DFT results

Within DFT (PBEsol), the (-201) twin plane in monoclinic HfO2 (remark: from thin grains and few k-points, so it can be tenths of an eV off; the two grains' band edges are offset, which narrows the gap) is found to have a highest occupied level relative to the bulk VBM of 0.01 eV and a lowest unoccupied level relative to the bulk CBM of 0.08 eV.
Within r2SCAN meta-GGA, the Σ5 (430)/(100)[001] asymmetric tilt grain boundary in diamond-cubic Si (remark: from thin grains and few k-points, so it can be tenths of an eV off) is found to have a highest occupied level relative to the bulk VBM of -0.08 eV and a lowest unoccupied level relative to the bulk CBM of 0.07 eV.
Within DFT (PBEsol), the Σ83 (119)[1-10] symmetric tilt grain boundary in rock-salt MgO (remark: from thin grains and few k-points, so it can be tenths of an eV off; the two grains' band edges are offset, which narrows the gap) is found to have a highest occupied level relative to the bulk VBM of 0.46 eV and a lowest unoccupied level relative to the bulk CBM of -0.98 eV.
Within DFT (PBEsol), the Σ7 (111) twist grain boundary in diamond-cubic C (remark: from thin grains and few k-points, so it can be tenths of an eV off) is found to have a highest occupied level relative to the bulk VBM of -0.08 eV and a lowest unoccupied level relative to the bulk CBM of 0.23 eV.